DFT results

transition-state theory on r²SCAN+rVV10 gives the reaction Si-O + NH3 → Si-NH2 + H-O of one molecule with one Si-O bond in glassy Hf2Si2O5N2 (at one 1.61 Å bond picked for a low transition state, with the attacked Si bonded to 3 O and 1 N, and the leaving O to 1 Si and 1 Hf at an angle of 166° to the bond) (remark: not checked against measurements; a learned potential made the glass; other bonds change too; the search is unsure in glasses with a metal; the highest of 2 saddles; the attacked bond doesn't fully break; a higher saddle may lie on the way; no tunnelling or back reaction) a log10 per-bond rate (s⁻¹, equilibrated with 1 bar of gas, 400 °C) of 0.1 and a log10 per-bond rate (s⁻¹, equilibrated with 1 bar of gas, 900 °C) of 2.1.
rev-vdW-DF2 predicts that the band of the Mo-O stretch of O bonded to Mo and Rh (one mode per cell) at the reacting site after the step MoO2Cl* → MoO2* + Cl* (earlier: MoO2Cl2 dissociates at its bond to Cl) on clean (111) surface of rhodium (1.0 nm² cell) (remark: not checked against measurements; the product may have lower forms) has an out-of-plane IR intensity per cell of 0.0 km/mol.
optB86b-vdW on r²SCAN geometries predicts that Pt migration by the vacancy mechanism in W2C (P-31m) (on W's site, paired with a vacancy of W) (remark: not checked against measurements) has a solute–vacancy binding enthalpy at 0 K (positive when the pair is bound) of 0.32 eV.
r²SCAN predicts that interstitial H near the Al2O3/Si(001) interface (0.8 Å into the amorphous Al2O3 from interface 2, the lower (001) face of Si against Al2O3, bonded to 1 O at charge +1, bonded to 1 Si at charge -1) (remark: one site in one model; shallow levels aren't counted; its depth differs with its charge) has a Fermi-level-independent charge state within the band gap of Si of -1 e.
transition-state theory with Eckart tunneling on r²SCAN-D4//ωB97X-D3(BJ) predicts that the gas-phase protolysis TiH(CH3)Cp2 + H2 → TiH2Cp2 + CH4 (remark: the same calculation in ωB97M-V missed its lab check on rates; part of the path wasn't followed, so the barrier may be higher) has a decadic logarithm of the reaction rate constant in cm³ per molecule per second at 100 °C in the high-pressure limit of -17.2, a decadic logarithm of the reaction rate constant in cm³ per molecule per second at 200 °C in the high-pressure limit of -16.5, a decadic logarithm of the reaction rate constant in cm³ per molecule per second at 300 °C in the high-pressure limit of -16.0 and a decadic logarithm of the reaction rate constant in cm³ per molecule per second at 400 °C in the high-pressure limit of -15.6.
HSE06 on r²SCAN geometries predicts that an O vacancy with one H 3.0 Å away (charge 0; as H on metal; the missing O was bonded to 2 In, 1 Ga and 1 Zn; the metals nearest to the vacant site are In at 1.9 Å, In at 2.0 Å, In at 2.6 Å, In at 2.9 Å and In at 3.4 Å) in amorphous In-Ga-Zn oxide (In:Ga:Zn = 2:3:1) (remark: not checked against measurements; a learned potential made the glass; the structure isn't a minimum in HSE06; this form is never the stable one in HSE06) has a second-moment width √M2 of the full In, Ga and H ESR hyperfine envelope of 230.2 mT, an rms EPR linewidth ΔB_rms (whole pattern, In, Ga and H hyperfine structure, top-contributing nucleus left out) of 98.0 mT and a spin participation number divided by the number of atoms in the cell (N ≈ 170) of 0.048.
r²SCAN-D4/SMD//B3LYP-D4 gives the aqueous cleavage of the Si-O bond of Si(CH3)2-O in the ring Si(CH3)2O(SiH2O) (a cluster model of a low-k organosilicate) by water (3 further explicit waters, in pure water, associative path) (remark: this method missed its lab check) a Gibbs free energy of association of the separated reactants into the reactant complex at 25 °C of 23.8 kJ/mol, a Gibbs free energy of the first transition state (Si-O bond formation) relative to the separated reactants at 25 °C of 31.0 kJ/mol, a free energy of the adduct intermediate relative to the isolated reactants at 25 °C of 24.8 kJ/mol, a Gibbs free energy change ΔG on going from the separated reactants to the second TS (Si–O scission) at 25 °C of 45.9 kJ/mol and a ΔG of the product complex vs. separated reactants (25 °C) of -86.5 kJ/mol.
PBEsol on r²SCAN geometries predicts that interstitial tin in hafnium nitride (#225) (remark: not checked against measurements; it pushes an atom of N off its site) has a heat of solution of Sn from bulk tin of 13.19 eV.
ωB97M-V/SMD//B3LYP-D4 gives hydrolytic cleavage of the silicon–oxygen bond of the SiO2 model compound Si(OSiH3)F2-OSiH3 by H2O in an aqueous medium (1 further explicit water, in pure water, associative path) (remark: this method missed its lab check) an electronic energy of the post-reaction complex with respect to the separated reactants of -20.4 kJ/mol.
PW6B95-D3(BJ)//ωB97X-D3(BJ) gives the complex of the products Pt(N(CH3)2)Cl(CO)2 and Al(N(CH3)2)2Cl formed in the gas-phase ligand exchange of PtCl2(CO)2 with Al(N(CH3)2)3 (singlet) (remark: not checked against measurements) a ΔH_298 with respect to the isolated reactants of -150.5 kJ/mol.
r²SCAN on HSE06 geometries gives fluorine on the oxygen site adjacent to germanium on the zirconium site in monoclinic zirconia (#14) (charge 0, spin 1/2, on the O site with 3 Zr at a mean 2.09 Å, about C1 symmetry, nucleus: O with 3 Zr at 2.12 to 2.24 Å and 1 Ge at 2.23 Å, 2.23 Å from the atom with the most spin) (remark: this charge is never the stable one) a ¹⁷O quadrupole coupling constant of -1.75 MHz and an atomic spin population (Voronoi partitioning) of 0.104 electrons.
RPBE on r²SCAN+rVV10 geometries gives the TiN/o-HfO2/TiN stack in short circuit ((001)-oriented Pca2_1 film, Ti-terminated (111) electrodes) (8 cation planes thick, rock-salt TiN strained to fit the film, abrupt single-domain model, polarization counted from cubic fluorite, with 1 O removed for each outermost cation at its top interface, at the bottom electrode) (remark: the same calculation in r2SCAN+rVV10 missed its lab check; electrons in the film probably pin an interface's barrier; includes any change in the interface's bonding) a change in electron Schottky barrier height on polarization reversal (P away from minus toward the electrode) of -0.26 eV.
TASK gives interstitial oxygen near the interfaces of SiO2 with the two polar faces of 4H-SiC (model 3) (0.3 Å into the 4H-SiC from interface 1, the Si face, (0001), of 4H-SiC against SiO2, bonded to 2 Si at charge 0, bonded to 2 Si at charge -2) (remark: one site in one model; a metastable level in HSE06; its depth differs with its charge; the same calculation in HSE06 missed its lab check) an Et − Ev (-1/-2), 4H-SiC of 0.54 eV.
rev-vdW-DF2 gives the band of the C-H stretch of CH3 bonded to three Mo (one mode per cell) at the reacting site after the step GaMe3 → GaMe2* + Me* on clean (110) surface of molybdenum (1.1 nm² cell) (remark: such values missed their lab check in r2SCAN+rVV10; the product may have lower forms) a wave number (harmonic) of 2822 cm^-1.
r²SCAN+rVV10//rev-vdW-DF2 predicts that the reaction C2H4* → 2 CH2* on Al-terminated D023-ZrAl3(110) (remark: the same calculation in rev-vdW-DF2 missed its lab check) has a forward activation barrier from the adsorbed reactant of 1.71 eV and a TS energy vs. gas-phase reactant of 0.63 eV.
harmonic transition-state theory on RPBE//rev-vdW-DF2 gives the reaction AlH(dmap)* → Al(dmap)* + H* on Al-terminated NiAl(100) (dmap: 1-dimethylamino-2-propoxide) a base-10 logarithm of the forward reaction rate constant in s⁻¹ at 200 °C of 10.3, a base-10 logarithm of the forward reaction rate constant in s⁻¹ at 300 °C of 10.8, a base-10 logarithm of the forward reaction rate constant in s⁻¹ at 400 °C of 11.2 and a log10(k_rev/s⁻¹) at 300 °C, per site at unit coverages of 9.3.
LDA on r²SCAN+rVV10 geometries gives a t-ZrO2 (101) slab in vacuum (P42/nmc, 6 cation layers) (indexed on a 3.6 × 3.6 × 5.2 Å cell, with 2 H2O taken up on each face, doped with 1 La for Zr and 1 interstitial H per 45 Å² cell, dopants in the second cation layer) (remark: the same calculation in r2SCAN+rVV10 missed its lab check) a dopant segregation energy (mid-film reference, negative when segregation is favored) of -0.782 eV per La.
RPBE on rescaled r²SCAN geometries predicts that the Co-Co pair (Co on Cu's site) in copper (#225) (108-site supercell, 3.58 Å apart, on lattice sites 3.57 Å apart, sharing 4 host neighbours, parallel moments) (remark: the same calculation in r2SCAN missed its lab check on indium's pairs in Cu and Ag) has an Eb (positive if bound) of 0.025 eV.
r²SCAN+rVV10//rev-vdW-DF2 gives the reaction ScCp2Cl* → Sc(cyclo[CCHCHCHCH])CpCl* + H* on Al/Sc-terminated Al3Sc(111) precovered with 10.3 Sc per nm² (2.03 nm² cell) (remark: the same calculation in rev-vdW-DF2 missed its lab check on clean surfaces' barriers; the surface itself rearranges; it binds differently on the clean surface) a transition-state energy relative to that on the clean surface, both referenced to the gas phase of -2.41 eV.
HSE gives selenium on the oxygen site in baddeleyite-type hafnium oxide (charge -1, spin 1/2, on the O site with 3 Hf at a mean 2.08 Å, about C1 symmetry, nucleus: Se with 4 Hf at 2.45 to 2.96 Å and 3 O at 2.66 to 2.78 Å, part of the defect, 2.47 Å from the atom with the most spin) (remark: the isotropic part lacks core polarization; in a test radical the isotropic part was over 25% off the all-electron value) an A_iso(⁷⁷Se) of -22.1 MHz and an anisotropic ⁷⁷Se hyperfine coupling constant b (A∥ = a + 2b) of -1.74 MHz.
LC-ωPBE-D3(BJ)/SMD//B3LYP-D4 predicts that the GeF3-NHGe(OH)3 + HF/H3O⁺ reaction (aq, Ge–N cleavage, cluster model of oxidized Ge nitride surface) (3 further explicit waters, etchant at 1 mol/L, its parts already together, associative path) (remark: this method missed its lab check) has a ΔG of the product complex vs. separated reactants (25 °C) of -59.1 kJ/mol.
r²SCAN+rVV10 on rescaled r²SCAN geometries gives F trapped at a vacancy of P in molybdenum phosphide (#187) (F next to 6 Mo and 1 P, including the vacancy's formation, F taken from HF with release of H2, removed P referred to the pure element) (remark: not checked against measurements) a heat of solution without zero-point correction of 3.82 eV and a heat of solution with the ZPE correction calculated in r2SCAN of 3.75 eV.
DD-r²SCAN gives carbon on the oxygen site adjacent to an oxygen vacancy in β-gallium oxide (#12) (on the O site with 3 Ga neighbours at a mean 1.91 Å and the O site with 4 Ga neighbours at a mean 2.01 Å, net spin 1 μB at charge +1 and 0 μB at charge 0, in a metastable form at charge +1) (remark: one charge is never the lowest (negative U)) a (+1/0) charge transition level above the VBM of 3.17 eV and a (+1/0) charge transition level below the CBM of 2.37 eV.
dielectric-dependent r²SCAN hybrid on r²SCAN geometries gives Cu on In's site at the P core of the 30° Shockley partial in InP (F-43m) (Burgers vector 1/6⟨112⟩, line along ⟨110⟩, glide plane (111), core structure: glide set, with its core atoms paired along the line, one defect per 16.7 Å of line) (remark: the same calculation in r2SCAN missed its lab check in Si; includes the potential of a charged line, which depends on the cell) an Eb to the dislocation (Eb > 0 attractive), EF at midgap, q_core = -1, q_bulk = -2 of 0.62 eV.